Computed values

When alpha-PbO2-type SnO2 (Pbcn) is calculated with rigid-ion Morse (force field), the ΔE relative to the rutile structure is 21.98 meV/atom.
We ran PBE on GeO2 (No. 141) and found that its ΔE relative to the rutile structure is 54.02 meV/atom.